PBE0 run on C (Fd-3m), +0.8% uniaxial strain along [001] finished: theoretical smallest direct gap = 7.651 eV; vs measured: unstrained C (diamond, Fd-3m): smallest direct gap = 7.3 eV (Γ25'v to Γ15c)
GW (G0W0 from PBE) run on gamma-copper monobromide (F-43m, no. 216), at 2 GPa finished: theoretical smallest direct gap = 1.378 eV; vs measured: CuBr (cubic, F-43m) at ambient pressure: band gap = 2.94 eV (293 K)
GW (G0W0 from PBE) run on zinc-blende carborundum, at 5 GPa finished: theoretical smallest direct gap = 5.657 eV; vs measured: SiC (3C, F-43m) at ambient pressure: smallest direct gap = 6.0 eV (298 K)
GW (G0W0 from PBE) run on antifluorite disodium selenide finished: theoretical smallest direct gap = 3.690 eV